Calculated properties

r2SCAN (our DFT code, on a learned potential's structure) run on a (11-21) grain boundary in Ru with S for its roomy atom and S for its tight atom finished: specific resistance = 0.9958 fΩ m²
LDA (SIESTA, unrelaxed, basis: double-ζ polarised) run on S-doped Mo Σ3(110) twist GB (dopant on the small-volume substitutional site) finished: specific resistance = 0.9652 fΩ m²